compound  space group  system  theory  remark  result  experiment
C4RuSc3  Immm  -  PBEsol  -  shear modulus 121 GPa; Young's modulus 302 GPa  -
pyrochlore Nd2O7Zr2  -  -  HSE06  4f levels left out  theoretical least direct gap 5.18 eV; theoretical band gap with spin-orbit coupling 5.12 eV  -
Ba2O5Sc2  Ima2  -  r2SCAN  -  volume 16.3 Å³/atom  -
GeTe6Ti  C2/m  (100) face  r2SCAN+rVV10  -  surface energy 0.17 J/m2  -
Bi12CoIn3O28  C2  (11-1) face, NSP calculation  r2SCAN  may be polar  surface energy 0.67 J/m2  -
Mo2O11V2  P21/m  -  r2SCAN+U  -  volume 13.2 Å³/atom  -
O7Si2Ti2  C2/m  compare: mixture  BEEF-vdW against the same mixture relaxed again  relaxed again into space group P-1  energy in BEEF-vdW above the mixture of its competing phases 69 meV per atom  -
AlN4Ti3  Pm-3m  dilute He dopant  r2SCAN  -  heat of solution of He on N's site 3.46 eV; heat of solution of He on N's site at saturation 3.46 eV; change of volume by one atom of He on N's site 3.3 Å³  -
GeTa3  I-4  Cl interstitial  r2SCAN  -  binding energy of one added Cl atom -2.81 eV; volume that one added Cl atom takes up 17.8 Å³; change of the cell's net moment with one Cl atom added 0.00 μB  -
GeHf3  P42/n  -  r2SCAN  -  formation energy -0.52 eV/atom  -
CoGe  Pm-3m  -  r2SCAN  -  density 8.98 g/cm³; cohesive energy 4.19 eV/atom; states at Fermi level 0.248 per eV per atom  CoGe (Ni3Sn4 type, C2/m): density = 8.24 g/cm³ (pycnometric)
NpCoGa5  P4/mmm  -  r2SCAN  -  net magnetic moment 0.00 μB/atom  -
SSn3  Pmm2  -  r2SCAN+rVV10  -  theoretical band gap 0.00 eV  -
FeZn  P4/mmm  (100) face  r2SCAN  -  work function 4.24 eV  -
Al7Cu2Y3  R-3m  (10-14) face  r2SCAN  -  surface energy 1.49 J/m2  -
CeGeTi  P4/nmm  -  r2SCAN  -  formation energy -0.70 eV/atom  -
GaLaPd2  Pna21  -  r2SCAN  -  theoretical band gap 0.00 eV  -
Ca2O8Sn3  C2/m  -  r2SCAN (on a learned potential's structures, which DFT didn't relax again where its forces were small, with any size correction from that potential's own relaxations)  -  migration barrier for interstitial H in all three directions 1.308 eV  -
BaCu2GeS4  I-42m  -  r2SCAN  -  net magnetic moment 0.00 μB/atom  -
CaO8P2Zn2  P-1  -  HSE06  -  theoretical band gap 5.83 eV  -
EuGe4In2Ir4  I-42m  -  r2SCAN  -  formation energy -0.56 eV/atom  -
Bi2Sc3Te  C2/m  (131) face  r2SCAN+rVV10  -  work function 3.72 eV  -
I2La2Te  R-3m  -  r2SCAN+D4  -  exfoliation energy 9.58 meV/Å²  -
GdLaO2  R-3m  -  HSE06  -  formation energy -2.86 eV/atom  -
InNi4U  F-43m  -  r2SCAN  -  formation energy -0.24 eV/atom  -
Sr2La2CoFeO8  Cmmm  -  r2SCAN  -  largest atomic moment 3.72 μB; magnetisation 0.00 T; lead of parallel spins over the best other order -24 meV per magnetic atom  -
CdCuSm  P-62m  (21-31) face  r2SCAN  -  surface energy 1.18 J/m2  -
BaSi4O9  P321  (02-21) surface  r2SCAN  perhaps lowered by a distortion  surface energy 1.38 J/m2  -
ZrNb5C6  C2/m  -  r2SCAN  -  net magnetic moment 0.00 μB/atom  -
Ag2CuFeO4  C2/m  (001) face  r2SCAN+U  -  surface energy 0.99 J/m2  -
Be35MoO36  P3m1  -  r2SCAN  -  net magnetic moment 0.06 μB/atom  -
AsCaCu  P63/mmc  -  r2SCAN  -  density 4.99 g/cm³; energy above competing phases -92 meV/atom; cohesive energy 3.90 eV/atom  -